ordered Ga0.25Al0.75Sb [P3m1], neutral aluminum-on-antimony antisite defect (site 4 of 4), 32-atom cell, from the pure elements
functional: LDA
remark: doubtful: it includes the strain energy of another functional's geometry
E_f: 2.3 eV

RhPt4Al5 [P4/m], neutral Al vacancy (14-fold site), 30-atom cell, from the pure elements
functional: PBEsol
E_f: 1.8 eV

Fe6PtNi5 [Cmmm], neutral iron vacancy (next to 4 Fe, 7 Ni and 1 Pt), 36-atom cell, from the pure elements
functional: optPBE-vdW
remark: doubtful: it includes the strain energy of another functional's geometry
E_f: 1.6 eV

LaCu3Ga4 [P4/mmm], neutral copper-on-gallium antisite defect, 32-atom cell, from the pure elements
functional: rev-vdW-DF2
remark: doubtful: it includes the strain energy of another functional's geometry
E_f: 0.6 eV

Sc2Zr3Zn2 [R3m], neutral zinc vacancy (next to 6 Sc, 3 Zn and 2 Zr), 28-atom cell, from the pure elements
functional: HSE06
remark: doubtful: it includes the strain energy of another functional's geometry
E_f: 2.2 eV

MgAg8Sn2 [P-1], neutral carbon interstitial, 33-atom cell, from the pure elements
functional: PBEsol
E_f: 3.6 eV

Ta3W [R-3m], neutral hydrogen interstitial, 32-atom cell, W-rich
functional: HSE06
remark: doubtful: it includes the strain energy of another functional's geometry
E_f: -0.4 eV

WMo2Se2Te4 [P-6m2], neutral molybdenum-on-tungsten antisite defect, 36-atom cell, from the pure elements
functional: MACE-MPA-0 (machine-learned potential)
remark: doubtful: it includes the strain energy of another functional's geometry
E_f: -0.3 eV

Ga9NAs8 [P31m], neutral hydrogen interstitial, 36-atom cell, from the pure elements
functional: PBEsol
E_f: 0.4 eV

In2CrMnO6 [P1], neutral oxygen vacancy (site 1 of 6), 30-atom cell, from the pure elements
functional: HSE06
E_f: 4.1 eV

Sc2AlNbO7 [Cm], neutral Nb-on-Sc antisite, 33-atom cell, from the pure elements
functional: HSE06
E_f: 4.4 eV

BaCaMn2O5 [P4/mmm], neutral manganese vacancy, 36-atom cell, from the pure elements
functional: BEEF-vdW
remark: not the ground state; doubtful: it includes the strain energy of another functional's geometry
E_f: 2.5 eV